- Cu3Au-type Cu₃Pd: r2SCAN + SOC (remark: not checked against measurements) EPC constant λ 0.130, transport electron-phonon coupling constant λ_tr 0.129, logarithmic average phonon frequency ω_log 16.0 meV
- α-AlF3(01-12) with one added AlF3 unit, reaction Al* + 3 F* + Al(CH3)3(g) → AlF2(CH3)(g) + AlF(CH3)2(g) at the added Al atom (originally bonded to 5 F), 1.92 nm² cell: r2SCAN+rVV10 (remark: this method missed its lab check on which materials etch) energy change of the overall reaction per etched atom 3.11 eV
- silicon (001)-2x1 passivated with hydrogen except at the sites involved, reaction CH2CH(CH3)2* → H* + CH2C(CH3)2(g) (β-hydride elimination; the group's β H atom goes to the Si atom that bore the alkyl) at the two atoms of one dimer (Si-CH2CH(CH3)2 and Si-H), 2.36 nm² supercell: transition-state theory on rev-vdW-DF2//r2SCAN+rVV10 (remark: not checked against measurements) log₁₀(k/s⁻¹) for barrier crossing at 400 °C -6.2, log₁₀(k/s⁻¹) for barrier crossing at 600 °C -1.7, log₁₀(k/s⁻¹) for barrier crossing at 800 °C 1.1, log₁₀(k/s⁻¹) for barrier crossing at 1000 °C 3.1
- amorphous In-Ga-Zn oxide (In:Ga:Zn = 2:1:3), O atom (bonded to 2 In and 2 Zn; 3.69 Å from the defect) at interstitial H (charge -1; as a hydroxyl; nearest metals Zn at 2.4 Å, Zn at 2.6 Å, In at 2.7 Å, In at 2.7 Å and Zn at 2.8 Å): DFT-r2SCAN (remark: such values missed their lab check; a learned potential made the glass; it may ionize in a larger cell; metals trap two of the electrons, and in HSE06 such forms are almost never as stable as charge +1; includes a lasting rearrangement of the glass) ¹⁷O quadrupolar coupling constant C_Q 3.34 MHz, electric field gradient asymmetry parameter 0.31
- the gas-phase dissociative ionization e⁻ + WF5(NH2) → WF4(NH2)⁺ + F + 2 e⁻: B2GP-PLYP-D3(BJ)//ωB97X-D3(BJ) (remark: not checked against measurements) reaction threshold energy from thermochemistry at 0 K 12.85 eV
- reaction Ru(acac)* + H* → Ru* + Hacac* on Ru(10-11), Hacac: acetylacetone (enol), acac: acetylacetonate: rev-vdW-DF2 (remark: this method missed its lab check; close to its periodic image, so may depend on the cell's size; the saddle is only one stage's, and another may be higher; DFT didn't follow the whole path) ΔE‡ from the separately adsorbed reactants 1.58 eV
- Σ3 [11̄0] (110)/(114) asymmetric tilt boundary in CsCl-type RhAl: RPBE (remark: not checked against measurements) work of separation (W_sep) 2.49 J m⁻²
- ligand-exchange pathway from RuF₅ + SiH₂Cl₂ to RuHF₄ + SiHCl₂F in the gas phase: ωB97M-V//ωB97X-D3(BJ) (remark: not checked against measurements) quartet-path enthalpy barrier at 298 K measured from the separated reactants -50.7 kJ/mol